According to LAK + Boltzmann transport with a constant relaxation time, ZrCu4Ag in F-43m (r2SCAN-relaxed structure) (remark: the same calculation in r2SCAN missed its lab check on Hall coefficients for a constant mean free path; the mean Hall coefficient's sign depends on the scattering that is assumed) has an ordinary Hall coefficient for ω_cτ ≪ 1 at 295 K (R_H < 0 for electrons) of -0.374 ×10⁻¹⁰ m³/C.

At the r2SCAN+rVV10//rev-vdW-DF2 level, the reaction Si2Cl6* → SiCl2SiCl3* + Cl* on Si-terminated tetragonal MoSi2(112) (remark: not checked against measurements) shows a reaction energy E_rxn, non-interacting separate adsorbates of -1.62 eV.

At the DFT-HSE06 level, O_i in InGaZnO4 in P2/m (Ga and Zn ordered in rows, charge -1, spin 1/2, about Cs symmetry, nucleus: Ga with 5 O at 1.82 to 2.09 Å, 3.35 Å from the atom with the most spin) (remark: this charge is never the stable one; the state is in doubt; the isotropic part lacks core polarization) shows an isotropic hyperfine parameter a(⁶⁹Ga) of -59.9 MHz and a b(⁶⁹Ga) (axial hf term, A∥ = a + 2b) of 2.67 MHz.

At the optB88-vdW//rev-vdW-DF2 level, the reaction Ru(C2H5)Cp(CO)* → Ru(C2H5)(Cp)* + CO* on Ru(10-11) (remark: the same calculation in rev-vdW-DF2 missed its lab check; a bond is so stretched that an adsorbate may be little more than its pieces; the barrier may be far too high, as the path may not begin at the reactant's lowest pose; the path may not begin at the reactant's pose) shows a transition-state energy relative to the adsorbed reactant of 0.74 eV.